Calculated properties

crystal & space group & case & theory & remark & result \\
\hline
B2 Hf1 & P6/mmm, hexagonal & dissolved Zr, chemical-potential range limited by precipitation of the pure elements or by vacancies forming spontaneously, without other compounds as competing phases & PBEsol on r2SCAN geometries & the same calculation in r2SCAN missed its lab check; may not be converged with the cell's size; this route is in doubt & equilibrium activation energy Q for diffusion via Hf vacancies in the Hf-rich limit, measured from its lowest-energy site 11.84 eV; activation energy for Hf-vacancy-mediated diffusion at equilibrium under B-rich conditions, referenced to the most stable site 8.60 eV \\
Hf1 N1 & Fm$\bar{3}$m, cubic & dissolved Rh, chemical-potential range limited by precipitation of the pure elements or by vacancies forming spontaneously, without other compounds as competing phases & PBEsol on r2SCAN geometries & the same calculation in r2SCAN missed its lab check & equilibrium activation energy Q for diffusion via Hf vacancies in the Hf-rich limit, measured from its lowest-energy site 5.66 eV; activation energy for N-vacancy-mediated diffusion at equilibrium under Hf-rich conditions, referenced to the most stable site 3.30 eV; activation energy for Hf-vacancy-mediated diffusion at equilibrium under N-rich conditions, referenced to the most stable site 2.87 eV; equilibrium activation energy Q for diffusion via N vacancies in the N-rich limit, measured from its lowest-energy site 8.10 eV \\